Calculated properties

According to r2SCAN+SOC, orthorhombic MnNi5 (Cmmm) has a density of states N(E) averaged over approximately EF ± 0.2 eV of 0.681 states/eV per atom, a maximum local spin moment of 3.623 μ_B and a largest orbital moment magnitude on any atom of 0.043 μ_B.
According to PBEsol, cubic Cu7Ga (Fm-3m) (on the lattice of Cu7Si) (remark: doubtful: the k-mesh, or the interpolation on it, may be too coarse) has a density of states N(E) averaged over approximately EF ± 0.2 eV of 0.252 states/eV per atom.
According to MN15-L, orthorhombic BaIn2 (Imma) has a density of states N(E) averaged over approximately EF ± 0.2 eV of 0.260 states/eV per atom.
According to HSEsol, orthorhombic NbP2 (Immm) has a density of states N(E) averaged over approximately EF ± 0.2 eV of 0.075 states/eV per atom.
According to HSE06, NiSi (Pmmn) (on the lattice of NiAl) has a density of states N(E) averaged over approximately EF ± 0.2 eV of 0.178 states/eV per atom and a ⟨vF⟩ of 5.817 10⁵ m/s.
At the WC level, tetragonal ZrAuIn2 (P4/mmm) shows a density of states N(E) averaged over approximately EF ± 0.2 eV of 0.413 states/eV per atom and a ⟨vF⟩ of 5.795 10⁵ m/s.
At the PBEsol+SOC level, tetragonal Mg5PdAl (P4/mmm) (on the lattice of Mg5PdIn) shows a density of states N(E) averaged over approximately EF ± 0.2 eV of 0.345 states/eV per atom.
At the r2SCAN+SOC level, tetragonal ZnPbBi2 (I-42d) (on the lattice of ZnSnBi2) shows a density of states N(E) averaged over approximately EF ± 0.2 eV of 0.181 states/eV per atom.
At the GAM level, RhAlCu6 (P4/mmm) (remark: doubtful) shows a density of states N(E) averaged over approximately EF ± 0.2 eV of 0.299 states/eV per atom.
At the LAK level, LaMnFeGe2 (I-4m2) (on the lattice of LaMnFeSi2) (remark: doubtful: a control may not isolate what it is meant to, or may not be quite as described) shows a density of states N(E) averaged over approximately EF ± 0.2 eV of 0.581 states/eV per atom, a spin polarization ratio near the Fermi energy of -40.61 % and a maximum local spin moment of 3.569 μ_B.
According to PBEsol, MoSi2-type Au2Al (+3% biaxial strain in the (110) plane) has a density of states N(E) averaged over approximately EF ± 0.2 eV of 0.224 states/eV per atom, a ⟨vF⟩ of 11.86 10⁵ m/s and an average in-plane stress (tensile positive) of 3.924 GPa.
At the PBEsol level, trigonal BaNi2As2 (P-3m1) shows a density of states N(E) averaged over approximately EF ± 0.2 eV of 0.601 states/eV per atom, a shear modulus (VRH average) of 34.56 GPa, an E_VRH of 90.77 GPa, a stiffness matrix element C11 of 121.7 GPa, a stiffness matrix element C12 of 52.25 GPa and a stiffness matrix element C13 of 58.88 GPa.
According to r2SCAN, tetragonal Y4Au3Li (P4/mmm) (+1.2% biaxial strain in the (001) plane) has a density of states N(E) averaged over approximately EF ± 0.2 eV of 0.589 states/eV per atom, a strain energy of 2.716 meV/atom and an average in-plane stress (tensile positive) of 1.451 GPa.
According to LAK, tetragonal TaB2 (I41/amd) has a density of states N(E) averaged over approximately EF ± 0.2 eV of 0.293 states/eV per atom.
At the LDA level, cubic ScZr3O (Pm-3m) shows a density of states N(E) averaged over approximately EF ± 0.2 eV of 0.949 states/eV per atom.
According to WC, tetragonal TiAgAl2 (P4/mmm) has a density of states N(E) averaged over approximately EF ± 0.2 eV of 0.565 states/eV per atom and a ⟨vF⟩ of 3.731 10⁵ m/s.
According to rev-vdW-DF2, monoclinic Sr2Zn2In2GaSn3 (C2) has a density of states N(E) averaged over approximately EF ± 0.2 eV of 0.309 states/eV per atom.
According to TM, tetragonal HfZr2NbN4 (I4/mmm) has a density of states N(E) averaged over approximately EF ± 0.2 eV of 0.391 states/eV per atom.
According to r2SCAN+rVV10, trigonal ordered PbS0.5SeTe0.5 (P3m1) has a density of states N(E) averaged over approximately EF ± 0.2 eV of 0.175 states/eV per atom.
At the HSE06 level, tetragonal In3Sc2Au2Zn (P-4m2) (on the lattice of Mg3Sc2Au2Zn) shows a density of states N(E) averaged over approximately EF ± 0.2 eV of 0.364 states/eV per atom.
According to PBEsol, cubic Cu7Ge (Fm-3m) has a density of states N(E) averaged over approximately EF ± 0.2 eV of 0.276 states/eV per atom.
At the PBEsol level, trigonal PdAuIn2 (P-3m1) (+3% biaxial strain in the (0001) plane, other dimensions held) shows a density of states N(E) averaged over approximately EF ± 0.2 eV of 0.420 states/eV per atom, a ⟨vF⟩ of 9.231 10⁵ m/s, a strain energy of 21.59 meV/atom and an average in-plane stress (tensile positive) of 5.058 GPa.
At the PBEsol level, orthorhombic ScInCdAl (Pmmm) shows a density of states N(E) averaged over approximately EF ± 0.2 eV of 0.346 states/eV per atom, a shear modulus (VRH average) of 49.82 GPa, an E_VRH of 123.3 GPa, a Hill-averaged Poisson ratio of 0.238, a longitudinal wave velocity of the polycrystalline aggregate of 4.797 km/s and an isotropic aggregate VS of 2.812 km/s.
At the optB88-vdW level, orthorhombic Ru2CuAg (Pmmm) shows a density of states N(E) averaged over approximately EF ± 0.2 eV of 1.333 states/eV per atom and a ⟨vF⟩ of 3.132 10⁵ m/s.